Crystal & Symmetry & Method & Result \\
\hline
K3Y3PuS8 & R-3m, no. 166 & r²SCAN+rVV10 & mean Bader charge (K) 0.82 e; mean Bader charge (Y) 2.04 e; mean Bader charge (Pu) 1.97 e; mean Bader charge (S) -1.32 e \\
HoPt4In & F-43m, no. 216 & r²SCAN & plasma frequency 3.76 eV; rms Fermi velocity 4.08 ×10⁵ m/s; resistivity times mean free path 14.7 ×10⁻¹⁶ Ω m² \\
LaCo2Si & P6_3/mmc, no. 194 & r²SCAN & nearest neighbours (Co–Si) 2.36 Å; nearest neighbours (La–Co) 2.79 Å \\
ZnCrO(PO4) & C2/c, no. 15 & r²SCAN+U & mean Bader charge (Zn) 1.37 e; mean Bader charge (Cr) 1.97 e; mean Bader charge (P) 3.87 e; mean Bader charge (O) -1.44 e \\
Ba2ZnS3 & Pnma, no. 62 & r²SCAN+rVV10 & hole mass (along c) 1.0 m_e; hole mass (along a) 1.3 m_e; hole mass (along b) 3.3 m_e \\
Rb2TcF7 & Pmmn & r²SCAN shifted to the HSE06 gap & refractive index at long wavelengths 1.53; electronic permittivity 2.33; refractive index at 589 nm 1.54; birefringence at long wavelengths 0.031; birefringence at 589 nm 0.033; Abbe number 48 \\
ZnIn4Ga & I422, no. 97 & r²SCAN & mean Bader basin volume (Zn) 17.9 Å³; mean Bader basin volume (In) 25.0 Å³; mean Bader basin volume (Ga) 20.0 Å³ \\
SrRhBi2 & P4/nmm & r²SCAN+rVV10 & nearest neighbours (Rh–Bi) 2.71 Å; nearest neighbours (Bi–Bi) 3.24 Å; nearest neighbours (Sr–Bi) 3.44 Å \\
C13H14O3S & P-1, no. 2 & r²SCAN+rVV10 & calculated least direct gap 3.46 eV \\
YSc2 & C2/m & r²SCAN & electrons per atom (filled shells, Y 4d) 2.3; band centre from the Fermi level (filled shells, Y 4d) -1.05 eV; electrons per atom (filled shells, Sc 3d) 1.8; band centre from the Fermi level (filled shells, Sc 3d) -0.78 eV \\
ZrTl & P4/mmm, no. 123 & r²SCAN & interband ε2 (0.5 eV) 22; interband ε2 (0.75 eV) 21; interband ε2 (1 eV) 13; interband ε2 (1.25 eV) 15; interband ε2 (1.5 eV) 18; interband ε2 (2 eV) 18 \\
Te3Se & Cmmm, no. 65 & r²SCAN+rVV10 & plasma frequency 10.11 eV; rms Fermi velocity 14.4 ×10⁵ m/s; resistivity times mean free path 7.05 ×10⁻¹⁶ Ω m²; lowest plasma frequency 9.96 eV; highest plasma frequency 10.33 eV; resistivity times mean free path along best axis 6.87 ×10⁻¹⁶ Ω m² \\
MgAu6 & P4/mmm, no. 123 & r²SCAN & absorption of a small sphere in water (400 to 700 nm) 27 μm²/μm³; absorption of a small sphere in water (700 to 1350 nm) 3.4 μm²/μm³ \\
Sc12Ni5Al & Immm, no. 71 & r²SCAN & states at the Fermi level 0.93 per eV per atom \\
Ca2EuTaO6 & Pc, no. 7 & r²SCAN & mean Bader basin volume (Ca) 11.6 Å³; mean Bader basin volume (Eu) 15.2 Å³; mean Bader basin volume (Ta) 8.9 Å³; mean Bader basin volume (O) 14.2 Å³ \\
La3Y13O24 & C2 & r²SCAN & bulk over shear modulus 2.38; longitudinal sound speed 6.49 km/s; transverse sound speed 3.37 km/s; mean sound speed 3.77 km/s; Debye temperature 450 K; minimum lattice thermal conductivity 1.2 W/(m K) \\